compound, symmetry, system, functional, remark, result
alpha-aluminum(III) oxide, "R-3c, no. 167", "(Mg_Al–H_i) defect complex, charge -1, spin 1/2, about C3 symmetry, nucleus: Al with 6 O at 1.86 to 1.98 Å, 3.66 Å from the atom with the most spin, mean of 3 alike", HSE, this charge is never the stable one, ²⁷Al quadrupolar coupling constant 2.08 MHz; EFG asymmetry parameter η 0.58; Voronoi atomic spin population ρ 0.002 electrons; N_s↑ − N_s↓ in the atom's PAW sphere 0.001 electrons; site-projected net spin of p character (PAW sphere) 0.001 electrons
aluminium nitride (AlN), -, "C_Al, charge 0, spin 1/2, about Cs symmetry, nucleus: Al with 4 N at 1.87 to 1.94 Å, 2.76 Å from the atom with the most spin, mean of 2 alike", HSE, "the sign means little, as η is near 1", ²⁷Al quadrupolar coupling constant -3.99 MHz; EFG asymmetry parameter η 0.93